First-principles data

Ti₂Co₃Sn₂ (#160) by DFT (r2SCAN) -> bulk modulus K 150 GPa